Simulation summary

Diethylzinc adsorbed on amorphous HfO2 surface with an OH density of 6.7 nm⁻² (lateral cell area: 1.19 nm²) was studied in transition-state theory on HSE06-D3(BJ)//r2SCAN+rVV10 (remark: not checked against measurements; one patch of a glass that a learned potential made), where its Arrhenius activation energy of molecular desorption at 250 °C equals 1.07 eV, its log10 k_des (k_des in s⁻¹) for desorption of the intact molecule at 150 °C equals 4.4, its log10 k_des (k_des in s⁻¹) for desorption of the intact molecule at 250 °C equals 6.9, its log10 k_des (k_des in s⁻¹) for desorption of the intact molecule at 350 °C equals 8.5 and its log10 k_des (k_des in s⁻¹) for desorption of the intact molecule at 450 °C equals 9.7.